strontium platinum phosphide (SrPtP) (P-6m2, No. 187) was studied in LDA+SOC, where its electronic DOS in a window of about ±0.2 eV centered on the Fermi energy equals 0.486 states/eV per atom and its average Fermi velocity equals 5.690 10⁵ m/s. Within N12, intermetallic Ir3ZnGa2 (P4/mmm, No. 123) is found to have an enthalpy of formation of -0.5 eV atom⁻¹. Within PET-OMat-S (machine-learned potential), Sn5S2Se3 (Immm, No. 71) is found to have an enthalpy of formation of -0.4 eV atom⁻¹. In2GaP2Sb (I-4m2, No. 119) (P = 0.5 GPa) was studied in r2SCAN (remark: without LO-TO splitting), where its highest Γ-point phonon frequency equals 320 1/cm. LaIr2B2N (I4/mmm, No. 139) (under uniaxial strain of +1.6% in the [001] direction) was studied in r2SCAN, where its volume equals 13 Å³ per atom. Within HSE06, intermetallic Cu3Ir4Pb2 (P-3m1, No. 164) is found to have a volume of 15 Å³ per atom. Within DD-RSH-CAM, YCd2SbO6 (R3, No. 146) (in the unit cell of YCd2AsO6) is found to have a calculated bandgap energy of 5.4 eV. Within r2SCAN, K2Mg2SbP (P4mm, No. 99) (1/1 SL) is found to have a κ_l,avg (300 K) of 2.845 W m⁻¹ K⁻¹, a κ_L perpendicular to c at room temperature of 3.581 W m⁻¹ K⁻¹, a κ_L along the c axis at room temperature of 1.375 W m⁻¹ K⁻¹ and a lattice thermal conductivity (κ_xx + κ_yy + κ_zz)/3 at room temperature with one isotope per element of 2.882 W m⁻¹ K⁻¹.